{"formula": "wurtzite gallium nitride", "sg": "P63mc", "case": "(Al_Ga–Li_Ga) defect complex, net spin 2 μB at charge 0 and 1 μB at charge -1", "xc": "HISS", "remark": "this method missed its lab check", "transition level ε(0/1-) measured from the VBM [eV]": 1.00, "transition level ε(0/1-) measured down from the CBM [eV]": 3.06}
{"formula": "ordered Hf0.5Zr0.5O2", "sg": "Pc", "case": "(F_O–W_Hf) defect complex, polar orthorhombic phase, Hf and Zr in alternate (001) planes, charge 0, spin 3/2, on the O site with 2 Hf and 1 Zr at a mean 2.11 Å, about C1 symmetry, nucleus: W with 5 O at 2.04 to 2.16 Å and 1 F at 2.20 Å, part of the defect and with the most spin", "xc": "r2SCAN on HSE06 geometries", "remark": "transition-metal guests' couplings missed their lab check; the orbital term is left out, and may be large; the isotropic part lacks core polarization; in a test radical the isotropic part was over 25% off the all-electron value", "¹⁸³W anisotropic HFCC (A∥ − A_iso)/2 [MHz]": 2.92}
{"formula": "amorphous InGaO_x (In/Ga = 2/1)", "case": "O atom (bonded to 2 In and 1 Ga; 2.90 Å from the defect) at interstitial H (charge -1; as a hydroxyl; nearest metals In at 2.1 Å, In at 2.4 Å, In at 2.4 Å, In at 2.7 Å and In at 2.8 Å)", "xc": "LAK on r2SCAN geometries", "remark": "such values missed their lab check; a learned potential made the glass; the structure isn't a minimum in HSE06; it may ionize in a larger cell; metals trap two of the electrons, and in HSE06 such forms are almost never as stable as charge +1", "C_Q (e²qQ/h) of ¹⁷O [MHz]": 3.73}
{"formula": "monoclinic zirconium dioxide", "sg": "P21/c", "case": "substitutional vanadium impurity at the Zr site, charge +2, spin 1/2, about C1 symmetry, nucleus: Zr with 7 O at 2.01 to 2.32 Å, 2.15 Å from the atom with the most spin", "xc": "HSE06", "remark": "hardly checked against measurements for such a metal; a lower, rearranged state exists; the isotropic part is numerically unsure by about 3 MHz; the isotropic part lacks core polarization", "⁹¹Zr Fermi contact term A_iso [MHz]": 12.0}
{"formula": "reaction HOCl + SiH(GeH3)3 → HCl + SiH(GeH3)2(OGeH3) in aqueous solution", "case": "undissociated molecules at 1 mol/L in pure water, no explicit solvent", "xc": "LC-ωPBE-D3(BJ)/SMD//B3LYP-D4", "remark": "checked against only a few measurements", "ΔG of reaction (25 °C) [kJ mol⁻¹]": -321.0}
{"formula": "zincblende gallium phosphide", "case": "point defect Cu_Ga, charge -1, spin 1/2, about C1 symmetry, nucleus: Cu with 4 P at 2.29 to 2.30 Å, part of the defect and with the most spin", "xc": "r2SCAN on HSE06 geometries", "net spin within the atom's Voronoi cell [electrons]": 0.264}
{"formula": "Al3Pt2", "sg": "P-3m1", "case": "free-standing 0.85 nm thick (01-12) film, 12 atomic layers, 300 K, current along [2-1-10]", "xc": "RPBE on rescaled r2SCAN geometries", "remark": "not checked against measurements", "ballistic conductance divided by width (Gb/W) [G₀/nm]": 6.10, "ballistic conductance normalised to cross-sectional area [×10¹⁵ S/m²]": 0.552, "ballistic conductance per area normalized to the bulk value": 1.16, "electrical conductivity normalized to the bulk value for the same constant relaxation time": 0.717}
{"formula": "O2 as a molecular interstitial in an amorphous oxide with cation composition In:Zn = 1:5", "xc": "HSE06 (relaxed in HSE06)", "remark": "a learned potential made the glass; not checked against measurements, and a related check on crystals missed", "standard deviation across sites adjacent to voids of the effective correlation energy U [eV]": 0.59}
{"formula": "an extra C atom in amorphous Ta50Si20N30", "case": "mean over cells, without zero-point energy", "xc": "RPBE on rescaled r2SCAN geometries", "remark": "not checked against measurements; a cell of the glass isn't fully settled; a most stable site has a host atom moved to another place, and a lower one may have been missed; a learned potential made the glass", "solution energy at the most stable site per atom, relative to diamond [eV]": -0.46}
{"formula": "the gas-phase abstraction Sc(acac)3 + H → Sc(CH3C(O)CHC(CH2)O)(acac)2 + H2", "case": "acac: acetylacetonate", "xc": "ωB97X-D3(BJ)", "Hirshfeld stockholder charge on the first product's scandium atom [e]": 0.53, "distance between the two newly bonded H atoms in the second product [Å]": 0.76, "MBO of the newly formed H–H bond in the second product": 1.00}
{"formula": "β-Si3N4(0001) with 6.0 NH2 and 6.0 NH per nm²", "case": "etch step (*N)2(*NH)SiF + HCl(g) + NH3(g) → (*N)2SiClF···*NH2 + NH3(g) (HCl adding across the Si-N back bond (to *NH), with NH3 as the proton's relay), 1.50 nm² cell", "xc": "RPBE//r2SCAN+rVV10", "remark": "r2SCAN+rVV10 missed its lab check on barriers; a higher saddle may lie on the way; a proton is already shared or passed in the adsorbed state; the saddle covers only a later part of the step", "activation energy from the adsorbed state [eV]": 3.17}
{"formula": "single W impurity in carbon-doped silicon oxide (SiCOH) with 25% CH2 bridging", "case": "charge +3, mean over cells' lowest sites", "xc": "r2SCAN", "remark": "this method missed its lab check; the glass is a bond-switching model", "dNN of W [Å]": 2.11}